LDA gives Cd₂MgSTe₂ (No. 119) (remark: without LO-TO splitting) a top zone-centre optical mode of 299 cm^-1.

HSE06+D3 gives ZrTeS₄ (No. 10) (+3.6% shear deformation between [100] and [010]) a calculated energy gap of 1.51 eV.

PBEsol predicts that PtAu₃ (No. 12) ((001) biaxial strain, ε_∥ = +2.4%, ε_⊥ = 0) (remark: without LO-TO splitting) has a top zone-centre optical mode of 145 cm^-1.

BEEF-vdW predicts that Ti3Ir2Ga3 (P-62m) has a mean density of states in a window of roughly ±0.4 eV centred on E_F of 0.559 states/eV per atom.